First-principles data

Crystal	Symmetry	System	Functional	Remark	Result
Ac$_2$Zn$_2$O$_5$	Pnma	-	r2SCAN+U	-	shear modulus 51 GPa; Young's modulus 135 GPa
Ga$_2$S$_3$	Cmc2$_1$	-	r2SCAN+rVV10, without spin-orbit coupling, at 300 K	-	density-of-states mass of the electrons 0.29 mₑ; density-of-states mass of the holes 2.51 mₑ
ordered SiSe$_{1.5}$S$_{0.5}$(100) surface	P2$_1$	-	r2SCAN+rVV10	-	semilocal electron affinity 3.43 eV; semilocal ionisation energy 6.23 eV
Li3ScHfO5	Cm	-	HSE06 hybrid DFT	-	theoretical band gap 5.96 eV
VO$_2$F(010) surface	P2$_1$/c	-	r2SCAN+rVV10	-	surface energy 0.35 J/m2
monoclinic LaPO$_4$	-	-	r2SCAN meta-GGA	-	elongation of the equilibrium shape 1.87; flatness of the equilibrium shape 1.07; share of the equilibrium shape on its main form of face 46 %; mean surface energy of the equilibrium shape 0.77 J/m²; formation energy of a 5 nm particle -3.213 eV per atom; sphericity of the equilibrium shape 0.87
Cs2(SH)(SeH)	P42/m	-	r2SCAN+rVV10	-	density 3.96 g/cm³; energy above competing phases 3 meV/atom; cohesive energy 2.93 eV/atom
CoNi$_2$B	Pnma	-	r2SCAN meta-GGA	-	volume 9.2 Å³/atom
NaNd$_3$Al$_2$O$_8$	Amm2	-	r2SCAN meta-GGA	-	shear modulus 98 GPa; Young's modulus 246 GPa
Sc$_2$Hf$_2$C$_3$N	R$\bar{3}$m	-	r2SCAN meta-GGA	-	density 8.38 g/cm³; energy above competing phases 66 meV/atom; cohesive energy 7.22 eV/atom; states at Fermi level 0.29 per eV per atom
Sr2Ta2O7	P21/c	-	r2SCAN meta-GGA	-	mean surface energy of the equilibrium shape 0.88 J/m²; share of the equilibrium shape on its main form of face 46 %; flatness of the equilibrium shape 1.75; elongation of the equilibrium shape 1.12; formation energy of a 5 nm particle -3.222 eV per atom
Ti$_8$W$_2$Os$_7$Si$_2$	I4/mmm	-	r2SCAN meta-GGA	-	density 12.82 g/cm³; cohesive energy 6.94 eV/atom; states at Fermi level 0.259 per eV per atom
Sn$_5$GeO$_{12}$	Pmmm	-	r2SCAN+rVV10	-	bulk modulus 217 GPa
Ag$_2$Nb$_2$VO$_7$F$_3$	P2$_1$	-	r2SCAN meta-GGA	-	net magnetic moment 0.00 μB/atom
Cs4HfIn4SiP8	I222	-	r2SCAN+rVV10	-	shear modulus 17 GPa; Young's modulus 43 GPa
IrTaO$_5$	Cc	-	r2SCAN meta-GGA	-	shear modulus 86 GPa; Young's modulus 216 GPa
Ir4Cu2Ga9	P-4c2	(101) surface	r2SCAN meta-GGA	-	surface energy 1.42 J/m2
TlRh$_3$O$_6$	Cmmm	-	r2SCAN meta-GGA	-	shear modulus 76 GPa; Young's modulus 204 GPa
CaMgBe2Te4	I-4	-	HSE06 hybrid DFT	-	theoretical least direct gap 2.56 eV
NiAs-type TiSb(10$\bar{1}$0) surface	-	-	r2SCAN meta-GGA	on (10−10), with the saddle 0.46 eV below the gas	barrier to splitting gaseous NH3 in r2SCAN 0.00 eV
Ti$_3$Nb$_3$Pb$_2$B	P$\bar{6}$2m	-	DFT (PBEsol)	-	volume 17.6 Å³/atom
Sm$_3$Sc(HO$_2$)(SeO$_4$)$_4$(OH)$_3$·4H$_2$O	P1	-	r2SCAN+rVV10	-	density 4.15 g/cm³; energy above competing phases 28 meV/atom
TiVCN	P4/nmm	-	r2SCAN meta-GGA	-	bulk modulus 284 GPa
Y$_4$Sc$_3$S$_8$	I4/mmm	-	DFT (PBEsol)	-	volume 20.3 Å³/atom